DFT results

Sr2Ca (Pnma)
functional: DFT-HSE06
net spin moment: 0.00 μ_B/atom